Q: What does DFT (r2SCAN) give for a regular near-interface Ge–Ge bond in GeO2/Ge(001) model 2 (0.0 Å into the Ge from interface 1, total charge 0, reaction: Ge-Ge + HF → Ge-F + H-Ge) (remark: one path at one site in one model; may include a change elsewhere in the stack; not checked against measurements)?
A: The energy of the initial state relative to the neutral site alone and HF in the gas is -0.33 eV and the energy of the transition state relative to the neutral site alone and HF in the gas is 1.49 eV.

Q: What does DFT (r2SCAN) give for a normal Al–O bond near the Al2O3/Ge interface on the (001) face (0.9 Å into the amorphous Al2O3 from interface 1, the upper (001) face of Ge against Al2O3, total charge 0, reaction: Al-O + HF → Al-F + H-O) (remark: one path at one site in one model; not checked against measurements)?
A: The energy of the initial state relative to the neutral site alone and HF in the gas is -0.46 eV.

Task: estimate the r2SCAN+rVV10 result for an O vacancy near the interface of SiO2 on Si0.5Ge0.5(001) strained to Si (5.7 Å into the amorphous SiO2 from interface 1, total charge 0, reaction: Si-Si + HF → Si-F + H-Si) (remark: one path at one site in one model; the reactants have a lower arrangement; not checked against measurements).
Answer: energy of the initial state relative to the neutral site alone and HF in the gas -0.21 eV